First-principles data

gaseous Al(OiPr), name: isopropoxoaluminium by G0W0@ωB97X-D3(BJ)//ωB97X-D3(BJ) (remark: not checked against measurements) -> binding energy of occupied level 2 (counted from the highest, with levels of like energy grouped) 10.6 eV, binding energy of occupied level 3 (counted from the highest, with levels of like energy grouped) 13.1 eV, binding energy of occupied level 4 (counted from the highest, with levels of like energy grouped) 14.0 eV, binding energy of occupied level 5 (counted from the highest, with levels of like energy grouped) 14.0 eV, binding energy of occupied level 6 (counted from the highest, with levels of like energy grouped) 14.9 eV, binding energy of occupied level 7 (counted from the highest, with levels of like energy grouped) 15.8 eV